Simulation summary

| compound | space group | theory | result |
|---|---|---|---|
| potassium palladium sulfide K2PdS2 | #71 | DFT-PBEsol | softest optical mode frequency at q = 0 (negative if unstable) 87.62 cm⁻¹ |
| ScTiAl6 intermetallic | #123 | DFT-r2SCAN | formation enthalpy -0.46 eV/atom |